ThSiO<sub>4</sub>(110) surface (#141), 10.1 Å slab / r2SCAN+D3(BJ)-ATM / calculated bandgap: 4.74 eV